Crystal, System, Theory, Remark, ¹⁷O NMR quadrupolar coupling parameter C_Q [MHz]
amorphous InGaZnO4 quenched at 3 K/ps, "O atom (bonded to 2 Ga and 1 Zn; 2.48 Å from the defect) at an O vacancy (charge 0; the missing O was bonded to 1 In, 1 Ga and 2 Zn; nearest metals In at 1.5 Å, Ga at 1.8 Å, Zn at 2.2 Å, Zn at 2.7 Å and Ga at 3.5 Å)", HSE06 on r²SCAN geometries, such values missed their lab check; a learned potential made the glass; includes a lasting rearrangement of the glass, -4.04